Calculated properties

zinc-blende InAs (F-43m), Cr on In's site | r2SCAN+rVV10 | Cr–As nearest-neighbour bond length for charge +1 2.44 angstrom | magnitude of the Cr displacement from its lattice site for defect charge +1 0.08 angstrom | Cr–As nearest-neighbour bond length for charge 0 2.46 angstrom | magnitude of the Cr displacement from its lattice site for defect charge 0 0.02 angstrom
In$_3$AlAs$_4$ (P$\bar{4}$3m), substitutional Cr on the In site, ordered phase of the alloy | DD-RSH-CAM | Cr–As nearest-neighbour bond length for charge 0 2.50 angstrom | magnitude of the Cr displacement from its lattice site for defect charge 0 0.12 angstrom | Cr–As nearest-neighbour bond length for charge -1 2.55 angstrom | magnitude of the Cr displacement from its lattice site for defect charge -1 0.01 angstrom
CuAu-ordered GaAlAs2 (P-4m2), Cr on Ga's site, an ordered alloy | DD-RSH-CAM (remark: this charge state isn't settled) | Cr–As nearest-neighbour bond length for charge +1 2.47 angstrom | magnitude of the Cr displacement from its lattice site for defect charge +1 0.08 angstrom | Cr–As nearest-neighbour bond length for charge 0 2.49 angstrom | magnitude of the Cr displacement from its lattice site for defect charge 0 0.04 angstrom | Cr–As nearest-neighbour bond length for charge -1 2.51 angstrom | magnitude of the Cr displacement from its lattice site for defect charge -1 0.02 angstrom